## rhombohedral C3 Cr2 N1 Ti2 (space group R-3m)
HISS results
calculated band gap: 0.00 eV

## Hf2Zn (space group I4/mmm), (100) surface, 11.2 Å film
DFT-HSE06 results
calculated band gap: 0.00 eV

## rock-salt LaAs (space group Fm-3m)
DFT-PBEsol results
calculated band gap: 0.00 eV

## rhombohedral Ge4 N3 P5 (space group R3)
DFT-r2SCAN results
calculated band gap: 0.00 eV